Calculated properties

r²SCAN+rVV10 gives a (100) slab in vacuum with 12 cation layers cleaved from bulk rock-salt ZnO (space group Fm-3m) (pristine surface) (remark: not checked against measurements) an average surface M–O_5c bond length of 2.13 Å and a mean QTAIM charge of surface O with 5 nearest-neighbour cations of -1.29 e.